orthorhombic Ge4TiW (space group F222) | DFT-HSE06 | heat of formation -0.14 eV atom⁻¹
V2AlO (space group P63/mmc) | mBEEF (remark: doubtful: it includes the strain energy of another functional's geometry) | heat of formation -1.14 eV atom⁻¹
hexagonal InZnZr (space group P6_3/mmc) | DFT (LDA) (remark: doubtful: it includes the strain energy of another functional's geometry) | heat of formation -0.19 eV atom⁻¹
tetragonal ordered In0.8Al0.2N (space group I-4m2) | DFT-r2SCAN | heat of formation -0.35 eV atom⁻¹
monoclinic LaTe2 (space group C2/m) | DFT (LDA) | heat of formation -1.25 eV atom⁻¹
Ge8S3Se4Te (space group R3m) | DFT-PBEsol (remark: doubtful: it relaxed to a cell whose proportions differ from the given one's by over 8%) | heat of formation -0.23 eV atom⁻¹
SnSi4Ge3C2 (space group Imm2) | PET-MAD-S 1.6 (machine-learned potential) | heat of formation 0.28 eV atom⁻¹
trigonal N2Ta3Ti (space group P3m1) | AM05 | heat of formation -1.20 eV atom⁻¹
tetragonal Ga2MgSe4 (space group I-42m) | DFT-PBEsol | heat of formation -0.74 eV atom⁻¹
tetragonal AlPd2Y3 (space group P4/mmm) | rVV10 (remark: doubtful: it includes the strain energy of another functional's geometry) | heat of formation -0.73 eV atom⁻¹
monoclinic MgP4 (space group P2_1/c) | BEEF-vdW | heat of formation -0.35 eV atom⁻¹
tetragonal BC3Zr3 (space group P4/mmm) | PET-OMAD-S (machine-learned potential) | heat of formation -0.82 eV atom⁻¹
hexagonal AlAu3 (space group P6_3/mmc) | DFT-r2SCAN | heat of formation -0.19 eV atom⁻¹
orthorhombic Ge3La2Pt (space group Imm2) | BLYP (remark: doubtful: it includes the strain energy of another functional's geometry) | heat of formation -0.81 eV atom⁻¹
tetragonal Cu2I4Zn (space group P-42m) | DFT (LDA) | heat of formation -0.61 eV atom⁻¹
tetragonal AuSiSr (space group I-4m2) | DFT-PBEsol | heat of formation -0.63 eV atom⁻¹